DFT results

When CClF3 (CFC-13) [Cmc21, no. 36] (at p = 6 GPa) is calculated with r2SCAN+D3(BJ), the lowest optical phonon at the zone centre (negative if imaginary) is 62.43 cm⁻¹.

When CrNb6 [C2/m, no. 12] (uniaxial strain ε = +1% along [100]) is calculated with DFT (PBEsol), the lowest optical phonon at the zone centre (negative if imaginary) is 96.43 cm⁻¹.

We ran r2SCAN meta-GGA on SrRbH2F [P4/mmm, no. 123] (cell parameters taken from RbCaH2F) and found that its lowest optical phonon at the zone centre (negative if imaginary) is -165.2 cm⁻¹.

When CuAuSrSi2 [I-4m2, no. 119] (+1.6% axial strain along [001] at fixed cross-section) is calculated with PET-OMAD-S (machine-learned potential), the lowest optical phonon at the zone centre (negative if imaginary) is 70.08 cm⁻¹.

We ran DFT (PBEsol) on SnGa2Te4 [C2/m, no. 12] (cell parameters taken from Ga2GeTe4) and found that its lowest optical phonon at the zone centre (negative if imaginary) is 20.81 cm⁻¹.

We ran DFT (PBEsol) on CuSrSeF [P4/nmm, no. 129] (uniaxial strain ε = -1% along [110]) and found that its lowest optical phonon at the zone centre (negative if imaginary) is 48.26 cm⁻¹.

When NiPbF6 [R-3] is calculated with r2SCAN meta-GGA, the lowest optical phonon at the zone centre (negative if imaginary) is 129.9 cm⁻¹.

We ran HSE06 hybrid DFT on HfSe2 [Pca21] and found that its lowest optical phonon at the zone centre (negative if imaginary) is 61.82 cm⁻¹.

We ran r2SCAN meta-GGA on ordered Mo1.5W0.5N [Pmm2, no. 25] and found that its lowest optical phonon at the zone centre (negative if imaginary) is 129.0 cm⁻¹.

We ran r2SCAN meta-GGA on V2Au [C2/m] (-0.8% uniaxial strain along [001]) and found that its lowest optical phonon at the zone centre (negative if imaginary) is 94.98 cm⁻¹.

We ran DFT (PBEsol) on AlLaPAs [P-4m2, no. 115] and found that its lowest optical phonon at the zone centre (negative if imaginary) is -43.33 cm⁻¹.

We ran DFT (PBEsol) on Zr3MoW2Si3 [Amm2] and found that its lowest optical phonon at the zone centre (negative if imaginary) is 107.3 cm⁻¹.

When WTaS4 [P-6m2, no. 187] is calculated with rVV10, the lowest optical phonon at the zone centre (negative if imaginary) is 23.56 cm⁻¹.

We ran DFT (PBEsol) on BiInO4 [Cmmm, no. 65] ((001)-plane biaxial strain: +0.75%) and found that its lowest optical phonon at the zone centre (negative if imaginary) is 65.25 cm⁻¹.

When MoP [P-6m2] (-3% biaxial strain in the (11-20) plane) is calculated with DFT-LDA, the lowest optical phonon at the zone centre (negative if imaginary) is 441.2 cm⁻¹.

When ordered Pt4Sn0.5Ge0.5 [C2/m, no. 12] is calculated with DFT (PBEsol), the lowest optical phonon at the zone centre (negative if imaginary) is 48.46 cm⁻¹.